{"formula": "CHCHCO* on Cu(111)", "xc": "rev-vdW-DF2", "shortest bond from adsorbate C to surface Cu [Å]": 2.00, "longest C-H bond length within the adsorbate [Å]": 1.11, "longest C-C bond length within the adsorbate [Å]": 1.47, "C-O bond length within the adsorbate [Å]": 1.21}